DFT results

crystal  space group  case  experiment  method  remark  result
V3MoO6  R3  -  -  r2SCAN  doubtful  cell parameter a 4.966 Å; c-axis lattice parameter 14.35 Å
Mg7AuC12  P1  close pair  -  r2SCAN  -  pair interaction energy (negative = attractive) -0.608 eV
YScCu2O2Se2  P4mm  Ca substituting for Y, 1 in 4  -  r2SCAN  -  cell parameter a 3.794 Å; c-axis lattice parameter 8.790 Å; average bond length at the dopant site (4 nearest neighbors) 2.305 Å; relative change in mean atomic volume 1.476 %
Cu5Sc6Mg  Cmmm, #65  neutral point defect Vac_Cu (site 3 of 3), simulation box of 36 atoms  -  HSE06  -  D(E) averaged from about 0.4 eV below to about 0.4 eV above EF 0.564 states/eV per atom
Zn5CuHf6  C2/m, #12  point defect Au_Zn (site 1 of 3), 1 in every 10 substituted  -  LDA  -  D(E) averaged from about 0.4 eV below to about 0.4 eV above EF 0.694 states/eV per atom
(100)-oriented ordered AlP0.4Sb0.6 surface  Imm2, #44  4.2 Å thick  -  HSE06  -  calculated smallest direct gap 2.368 eV
Al6NiCo5  Immm, #71  -  -  v2-sregTM  -  magnetic moment per atom 0.14 μB per atom
beta-nickel oxalate  -  neutral point defect Vac_C, simulation box of 28 atoms  -  DD-RSH-CAM  not the ground state  calculated maximum gap around the Fermi energy 6.047 eV; calculated highest occupied to lowest unoccupied eigenvalue gap 6.047 eV; net spin magnetisation per cell 8 μB; largest local spin magnetic moment μ_spin 1.850 μB
RhSr6Sb2  -  (10-10) surface slab, with a thickness of about 8 Å, orientation given in the ordered crystal's own axes  -  PBEsol  -  cell parameter a 4.650 Å; length of lattice vector b 8.663 Å; average distance from each atom to its closest neighbor 3.188 Å; out-of-plane distance between the outermost atoms 6.266 Å
(11-20)-oriented CuYSi surface  P63/mmc, #194  6.1 Å thick  -  PBEsol  -  work function φ 4.12 eV
AlGa5N5As  Cm, #8  point defect O_N (site 3 of 5), 1 in every 15 substituted  -  HSEsol  -  D(E) averaged from about 0.4 eV below to about 0.4 eV above EF 0.060 states/eV per atom
sodium cyanide (NaCN)  Pnma, #62  -  -  LDA  doubtful  average electron effective mass 1.62 m0
Sc2HfIr3  P4/mmm  (110) surface, 4.4 Å film  -  vdW-DF3-opt2  doubtful: it includes the strain energy of another functional's geometry  surface formation energy 1.92 J/m2
PdK2F3Cl  Amm2, #38  point defect Cu_Pd, 1 in every 4 substituted  -  WC  doubtful: it includes the strain energy of another functional's geometry  energy of substitution -0.33 eV
(100)-oriented Pd3Ta surface  Pmmn, #59  11.3 Å thick  -  rev-vdW-DF2  -  work function φ 4.97 eV
CuNiRu  P3m1, #156  point defect Ir_Ru, 1 in every 9 substituted  -  HSE06  -  D(E) averaged from about 0.4 eV below to about 0.4 eV above EF 0.690 states/eV per atom
(010)-oriented AlGa2AsSe3 surface  Cm, #8  9.7 Å thick  -  HSE06  doubtful: the cell's symmetry or starting geometry may have kept it from a lower structure  surface formation energy 0.44 J/m2
ordered Sn0.5Ge0.5S0.5Se1.5  P3m1, #156  point defect Bi_Ge (next to 6 Se), 1 in every 6 substituted  -  r2SCAN+D3(BJ)  -  calculated highest occupied to lowest unoccupied eigenvalue gap 0.000 eV
tin(II) bromide (SnBr2)  P63/m, #176  (10-11) surface plane, 8.1 Å thick  -  HSE12s  -  conduction band minimum below the vacuum level 3.13 eV
Ga10Rh3IrBa2  Cm, #8  -  -  MACE-MPA-0 (machine-learned potential)  -  isotropic aggregate VS 1.869 km/s; Debye temperature derived from elastic moduli 227.0 K
ε-molybdenum trioxide  -  point defect Ru_Mo, 1 in every 8 substituted  -  r2SCAN-L  doubtful: it includes the strain energy of another functional's geometry  energy of substitution 5.33 eV
(001)-oriented NiFe2 surface  Cmcm, #63  5.1 Å thick  -  PBEsol  -  average distance from each atom to its closest neighbor 2.414 Å; film thickness (nucleus to nucleus) 3.445 Å; minimum interatomic distance 2.399 Å
GaNaK2I4  P2/m, #10  -  -  r2SCAN  -  formation enthalpy -1.40 eV/atom
PtGa2In6O8  Fm-3m, #225  -  -  HISS+SOC  -  bulk modulus B 159 GPa
TiRh3  P63/mmc  -  TiRh3 (Pm-3m): density 10.51 g/cm³  r2SCAN  -  cell parameter a 5.459 Å; c-axis lattice parameter 4.334 Å; D_calc 10.59 g/cm^3; average distance from each atom to its closest neighbor 2.678 Å; minimum interatomic distance 2.677 Å
Sc3Si5  P31m  neutral Si vacancy (6-fold site), 24-atom cell, Sc-rich  -  vdW-DF-C09  doubtful: it includes the strain energy of another functional's geometry  formation enthalpy -0.17 eV
Hg2CdSeTe2  Cmc21, #36  -  -  PBEsol  -  bulk modulus B 44 GPa
Sn4Cd2Te3S3  Amm2  -  -  HSE06  -  calculated band gap Eg 0.00 eV
In3Ag7  P-1, #2  -  -  LDA  -  D(E) averaged from about 0.4 eV below to about 0.4 eV above EF 0.296 states/eV per atom
Sn2Au3Ge2  C2/m, #12  -  -  r2SCAN  -  average volume per atom 21.9 A^3/atom
Nb2W2S3Se5  Pm  As substituting for Se (site 1 of 5), 1 in 10  -  SCAN+rVV10  -  D(E) averaged from about 0.4 eV below to about 0.4 eV above EF 0.427 states/eV per atom
AlHg2AgS4  I-42m, #121  point defect Sb_Hg, 1 in every 8 substituted  -  PBEsol  -  calculated maximum gap around the Fermi energy 0.708 eV; calculated highest occupied to lowest unoccupied eigenvalue gap 0.000 eV